DFT results

With r2SCAN on HSE06 geometries, we obtain for the N_O–Sc_Zr complex in monoclinic ZrO2 (charge -1, spin 1/2, on the O site with 4 Zr at a mean 2.21 Å, about C1 symmetry, nucleus: O with 3 Zr at 2.15 to 2.28 Å and 1 Sc at 2.20 Å, 2.69 Å from the atom with the most spin) (remark: this charge is never the stable one; in a test radical the isotropic part was over 25% off the all-electron value) an isotropic ¹⁷O hyperfine coupling a of -15.6 MHz and an axial ¹⁷O hyperfine coupling b (A∥ = a + 2b) of -6.90 MHz. Calculations on the Co_Y defect in cubic Y2O3 [Ia-3] (charge +2, spin 3, on the Y site with 6 O at a mean 2.28 Å, about C1 symmetry, nucleus: O with 4 Y at 2.20 to 2.37 Å, 5.39 Å from the atom with the most spin) with DD-PBE0 on HSE06 geometries (remark: a lower, rearranged state exists) yield an isotropic ¹⁷O hyperfine coupling a of -1.96 MHz, an axial ¹⁷O hyperfine coupling b (A∥ = a + 2b) of -1.64 MHz, a quadrupole coupling eQVzz/h of ¹⁷O of 0.93 MHz and a net spin on the atom (in its Voronoi cell) of 0.056 electrons. Calculations on Sc on Hf's site next to Ta on Hf's site in HfZrO4 [Pc] (polar orthorhombic phase, Hf and Zr in alternate (001) planes, charge +1, spin 1/2, about C1 symmetry, nucleus: O with 1 Hf at 2.02 Å, 1 Zr at 2.13 Å and 1 Sc at 2.15 Å, 2.68 Å from the atom with the most spin) with DD-PBE0 on HSE06 geometries yield an isotropic ¹⁷O hyperfine coupling a of -7.48 MHz, an axial ¹⁷O hyperfine coupling b (A∥ = a + 2b) of -9.78 MHz, a quadrupole coupling eQVzz/h of ¹⁷O of -0.79 MHz and a net spin on the atom (in its Voronoi cell) of 0.056 electrons. With r2SCAN on HSE06 geometries, we obtain for the F_O–H_i complex in theta-Al2O3 (charge +1, spin 1/2, on the O site with 3 Al at a mean 1.83 Å, about C1 symmetry, nucleus: O with 4 Al at 1.77 to 2.00 Å, 2.25 Å from the atom with the most spin) (remark: this charge is never the stable one; in a test radical the isotropic part was over 25% off the all-electron value) an isotropic ¹⁷O hyperfine coupling a of -30.0 MHz and an axial ¹⁷O hyperfine coupling b (A∥ = a + 2b) of -6.21 MHz. With DD-PBE0 on HSE06 geometries, we obtain for the F_O–Mg_Ti complex in antiferrodistortive SrTiO3 (charge 0, spin 1/2, on the O site with 4 Sr and 2 Ti at a mean 2.49 Å, about C1 symmetry, nucleus: O with 2 Ti at 1.93 to 2.00 Å and 2 Sr at 2.65 to 2.74 Å, 2.68 Å from the atom with the most spin) (remark: this charge is never the stable one; some of the distortion may be the host's own) an isotropic ¹⁷O hyperfine coupling a of -7.69 MHz, an axial ¹⁷O hyperfine coupling b (A∥ = a + 2b) of -11.2 MHz, a quadrupole coupling eQVzz/h of ¹⁷O of -1.55 MHz and a net spin on the atom (in its Voronoi cell) of 0.066 electrons. With r2SCAN on HSE06 geometries, we obtain for the Ti_Mg defect in MgO (charge +1, spin 1/2, about D4h symmetry, nucleus: O with 1 Ti at 2.01 Å and 5 Mg at 2.14 to 2.21 Å, 2.01 Å from the atom with the most spin, mean of 2 alike) (remark: in a test radical the isotropic part was over 25% off the all-electron value) an isotropic ¹⁷O hyperfine coupling a of 2.82 MHz and an axial ¹⁷O hyperfine coupling b (A∥ = a + 2b) of -0.21 MHz. With PBEsol on HSE06 geometries, we obtain for the F_O–N_O complex in rutile SnO2 [P4_2/mnm] (charge +1, spin 1/2, about C2v symmetry, nucleus: O with 3 Sn at 2.05 to 2.07 Å, 3.43 Å from the atom with the most spin, mean of 2 alike) an isotropic ¹⁷O hyperfine coupling a of 0.57 MHz, an axial ¹⁷O hyperfine coupling b (A∥ = a + 2b) of -0.71 MHz, a quadrupole coupling eQVzz/h of ¹⁷O of 6.42 MHz and a net spin on the atom (in its Voronoi cell) of 0.003 electrons. Calculations on Ru on Ti's site in rutile TiO2 [P42/mnm] (charge 0, spin 1, about D2h symmetry, nucleus: O with 1 Ru at 1.95 Å and 2 Ti at 1.99 Å, 1.95 Å from the atom with the most spin, mean of 2 alike) with HSE06 yield an isotropic ¹⁷O hyperfine coupling a of -0.95 MHz, an axial ¹⁷O hyperfine coupling b (A∥ = a + 2b) of 4.42 MHz, a quadrupole coupling eQVzz/h of ¹⁷O of -3.61 MHz, a field-gradient asymmetry η of 0.57, a net spin on the atom (in its Voronoi cell) of 0.106 electrons and a net s spin on the atom (in its PAW sphere) of 0.001 electrons.